Calculated properties

diamond-cubic Ge, C_Ge–H_i center, C_3v configuration in the 0 charge state, lattice constants fixed at measured values by PBEsol → d(H–C) at the defect (64-atom host supercell, 1 k-point) 1.126 Å
HfO2 (space group Pca21), C on O's site next to interstitial H, charge +1, at a 3-fold site of O, C1 symmetry by RPBE at r2SCAN's lattice → H-C bond distance at the defect site 1.095 Å